At the GFN1-xTB (tight binding) level, a neutral Ge-on-Si antisite (site 8 of 9) in SnGe4Si9 [R3m] (42-atom cell) shows a DOS within ~0.4 eV of E_F of 0.127 states/eV per atom.
At the BEEF-vdW level, titanium substituting for ytterbium in cubic Laves phase YbCo2 (Ti doping level: 25%) (remark: doubtful; 4f moments left out) shows a DOS within ~0.4 eV of E_F of 1.146 states/eV per atom, a spin polarization near E_F of -58.71 %, a total magnetic moment per cell of 8.77 μB and a highest spin moment of any atom of 1.379 μB.
At the BEEF-vdW level, SmTlS2 [No. 166] shows a DOS within ~0.4 eV of E_F of 1.446 states/eV per atom, a spin polarization near E_F of 87.91 % and a highest spin moment of any atom of 5.202 μB.
According to r2SCAN+rVV10, Pt2PdGe [No. 69] has a DOS within ~0.4 eV of E_F of 0.327 states/eV per atom.
At the HSE12s level, sudovikovite (PtSe2) (remark: doubtful: the average over energy may be far from the value at the Fermi level itself, and can even change the other way) shows a DOS within ~0.4 eV of E_F of 0.132 states/eV per atom.
At the r2SCAN+D3(BJ)-ATM level, Ta6Nb2CN3 [P2/m] shows a DOS within ~0.4 eV of E_F of 0.398 states/eV per atom.
At the HSE06 level, a neutral oxygen vacancy (site 1 of 2) in SrYO [No. 2] (supercell size: 36 atoms) shows a DOS within ~0.4 eV of E_F of 0.598 states/eV per atom.
At the r2SCAN+D3(BJ) level, neutral iridium on the hafnium site (14-fold site) in Hf6IrSb2 [No. 157] (supercell size: 27 atoms) shows a DOS within ~0.4 eV of E_F of 0.598 states/eV per atom.